First-principles data

We ran r²SCAN ΔSCF on an O atom (neighbours Ga at 1.84 Å (which has 4 O), Ga at 1.85 Å (4 O), In at 2.16 Å (5 O); 2.94 Å from the defect) at an O vacancy (charge 0; the missing O was bonded to 2 Ga and 1 Zn; nearest metals Zn at 1.4 Å, Ga at 1.7 Å, Ga at 2.8 Å, Ga at 3.6 Å and In at 3.7 Å) in low-density a-InGaZnO4 (ρ = 5.24 g/cm³) (remark: not checked against measurements; a learned potential made the glass) and found that its O 1s core-level binding energy shift relative to the O average in the defect-free film is 0.66 eV.